{"formula": "W3TiC4", "sg": "R3m", "xc": "r²SCAN", "net spin moment [μB per atom]": 0.00}
{"formula": "Hf7CeO16", "sg": "P1", "xc": "r²SCAN", "electronic contribution to the dielectric constant": 5.03, "lowest optical phonon frequency at Γ [1/cm]": 93, "top of the phonon spectrum at Γ with the LO–TO correction applied [1/cm]": 768}
{"formula": "Zn3WN4", "sg": "Pmn21", "xc": "r2SCAN+rVV10", "mass density [g/cc]": 7.50, "energy relative to competing phases [meV per atom]": -172, "E_coh per atom [eV atom⁻¹]": 4.53}
{"formula": "AlZn4Cd11PTe15 (010) surface", "sg": "Cm", "xc": "r²SCAN", "surface energy γ [J/m²]": 0.27}
{"formula": "CrHf11Mg12B47C", "sg": "Cm", "xc": "PBEsol", "incompressibility [GPa]": 190}
{"formula": "Al4Ga2Be2O11 (11-1) surface", "sg": "C2/c", "xc": "PBEsol", "surface energy γ [J/m²]": 1.47}
{"formula": "ordered Rb1.75Li0.25Pb2O3", "sg": "P1", "xc": "r²SCAN", "mass density [g/cc]": 6.03, "energy relative to competing phases [meV per atom]": 28, "E_coh per atom [eV atom⁻¹]": 3.63}
{"formula": "La13Cs11N2Se3S20", "sg": "Pm", "xc": "r²SCAN", "r2SCAN electronic dielectric constant": 4.72}